According to DFT (PBEsol), rs-AlN with 12.5% Hf and 4.17% charge-compensating vacancies on the cation sites (no applied stress, one SQS realization with cell contents Al40Hf6N48) (remark: not checked against measurements) has a unit-cell dimension a of 4.134 Å.
According to DFT (PBEsol), Gd-doped wurtzite AlN with Gd on 16.7% of cation sites ((0001) growth plane, 0% biaxial strain, disorder represented by a single quasi-random Al40Gd8N48 supercell) (remark: not checked against measurements) has a unit-cell dimension a of 3.234 Å and a c-axis lattice parameter of 5.103 Å.
According to r2SCAN meta-GGA, Ti-substituted Pca2₁ HfO2, 18.8% of cation sites (no applied stress, one SQS realization with cell contents Hf26Ti6O64) (remark: not checked against measurements) has a unit-cell dimension a of 5.251 Å, a lattice constant b of 4.973 Å and a c-axis lattice parameter of 5.023 Å.
According to DFT (PBEsol), wurtzite-phase Al0.67Sc0.33N in which 4.17% of the anions are replaced by carbon and 4.17% by oxygen (no applied stress, one SQS realization with cell contents Al32Sc16C2N44O2) (remark: not checked against measurements) has a unit-cell dimension a of 3.283 Å and a c-axis lattice parameter of 4.935 Å.
At the DFT-LDA level, polar orthorhombic (Pca21) ZrO2 with Gd on 6.25% of the cation sites and compensating vacancies on 1.56% of the O sites ((111) growth plane, -1% biaxial strain, disorder represented by a single quasi-random Zr30Gd2O63 supercell) (remark: not checked against measurements) shows a unit-cell dimension a of 5.167 Å, a lattice constant b of 5.038 Å and a c-axis lattice parameter of 5.077 Å.
At the r2SCAN meta-GGA level, layered hexagonal (held flat) GaN with Sc on 50% of the cation sites (clamped to the wurtzite phase's (0001) plane at -1% biaxial strain, one quasi-random Ga24Sc24N48 cell) (remark: not checked against measurements) shows a unit-cell dimension a of 3.350 Å and a c-axis lattice parameter of 4.802 Å.
According to DFT (PBEsol), a SrTiO3/LaScO3 superlattice (perovskite structure, (111) orientation) (3/1 cation-layer repeat, stress σ = 0, SG P1, axes apc ≤ bpc ≤ cpc) (remark: not checked against measurements) has a length of lattice vector a of 3.917 Å, a lattice parameter b of 3.930 Å, a c-axis lattice constant of 3.932 Å, a volume per formula unit of 60.53 Å³, a mean interoctahedral B–X–B bond angle of 162.5 degrees and a greatest deviation of any interaxial angle from 90° of 0.2 degrees.
At the DFT (PBEsol) level, polar orthorhombic (Pca21) Hf0.5Zr0.5O2 with Yb on 6.25% of the cation sites and compensating vacancies on 1.56% of the O sites (no applied stress, one SQS realization with cell contents Hf15Zr15Yb2O63) (remark: not checked against measurements) shows a unit-cell dimension a of 5.249 Å, a lattice constant b of 5.046 Å and a c-axis lattice parameter of 5.080 Å.
At the DFT-LDA level, cubic zinc-blende Al0.75Sc0.25N with 2.08% of the cations substituted by Ca and 2.08% by Hf (no applied stress, one SQS realization with cell contents Al34Sc12HfCaN48) (remark: not checked against measurements) shows a unit-cell dimension a of 4.486 Å.
According to r2SCAN meta-GGA, polar orthorhombic (Pca21) Hf0.5Zr0.5O2 with Y on 12.5% of the cation sites and compensating vacancies on 3.12% of the O sites ((111) growth plane, -2% biaxial strain, disorder represented by a single quasi-random Hf14Zr14Y4O62 supercell) (remark: not checked against measurements) has a unit-cell dimension a of 5.222 Å, a lattice constant b of 5.065 Å and a c-axis lattice parameter of 5.125 Å.
At the r2SCAN meta-GGA level, Nb3Si2 (niobium silicide) (P4/mbm) shows a length of lattice vector a of 6.730 Å and a c-axis lattice parameter of 3.505 Å.
At the DFT-LDA level, the 4-formula-unit perovskite SrTiO3 cell containing 2 H in interstitial positions and 1 vacant Sr site (minimum-energy configuration among those sampled, fully optimized, Cm symmetry, a ≤ b ≤ c in pseudocubic notation) (remark: not checked against measurements) shows a length of lattice vector a of 3.822 Å, a lattice parameter b of 3.835 Å, a c-axis lattice constant of 3.909 Å, a volume per formula unit of 57.30 Å³ and a mean interoctahedral B–X–B bond angle of 161.8 degrees.
According to r2SCAN+rVV10, polar orthorhombic (Pca21) Hf0.5Zr0.5O2 with La on 6.25% of the cation sites and compensating vacancies on 1.56% of the O sites ((111) film at -3% biaxial strain, one quasi-random Hf15Zr15La2O63 cell) (remark: not checked against measurements) has a unit-cell dimension a of 5.213 Å, a lattice constant b of 5.027 Å and a c-axis lattice parameter of 5.085 Å.
At the DFT (PBEsol) level, the Ruddlesden–Popper (RP) compound Sr3Ti2O7 ((001) film at -3% biaxial strain, space group Ccce, the ideal Ruddlesden-Popper cell's axes a ≤ b) (remark: not checked against measurements) shows a length of lattice vector a of 3.770 Å, a lattice parameter b of 3.770 Å, a c-axis lattice constant of 20.803 Å, a volume per formula unit of 147.82 Å³ and a mean interoctahedral B–X–B bond angle of 167.5 degrees.
According to DFT (PBEsol), a perovskite cell of 4 SrTiO3 units with 1 of its strontium atoms replaced by magnesium (stress-free, space group Pm, pseudocubic axes a ≤ b ≤ c) (remark: not checked against measurements) has a length of lattice vector a of 3.827 Å, a lattice parameter b of 3.832 Å, a c-axis lattice constant of 3.988 Å, a volume per formula unit of 58.45 Å³, a mean interoctahedral B–X–B bond angle of 158.7 degrees and a greatest deviation of any interaxial angle from 90° of 1.5 degrees.
According to DFT (PBEsol), wurtzite Al0.67Sc0.33N co-doped with Ca on 8.33% of cation sites and O on 8.33% of anion sites (no applied stress, one SQS realization with cell contents Al28Sc16Ca4N44O4) (remark: not checked against measurements) has a unit-cell dimension a of 3.320 Å and a c-axis lattice parameter of 5.003 Å.